Calculated properties

Formula	Space group	System	Functional	Remark	Length of the most stretched Mo–C bond at 21% shear strain [Å]	Length of the most stretched Mo–C bond at 21.9% shear strain [Å]
Mo2C	Pbcn	ζ-Fe2N-type structure, axes a < c < b, in shear on (010) along [001], other stresses relaxed	r2SCAN	past the first instability in r2SCAN	2.273	2.276